dried amorphous SiO2, with strained, exposed Si and 1.4 free OH per nm², GeH4 adsorbed, 1.45 nm² cell, gas at 10 Pa / transition-state theory on rev-vdW-DF2//r2SCAN+rVV10 (remark: not checked against measurements; one patch of a glass that a learned potential made; the slab has a lower form) / lg θeq for molecular adsorption at 250 °C, with no reactions considered: -8.0